First-principles data

compound & system & method & remark & thermodynamically stable charge state across the entire band gap of Ge [e] \\
\hline
Ge dangling bond (backed by three O) with added NH2 near the interface of GeO2 on Ge(001) & 3.6 Å deep in a-GeO2, measured from interface 2 & r2SCAN & one site in one model; shallow levels aren't counted; a lower structure may be missing & 0.00 \\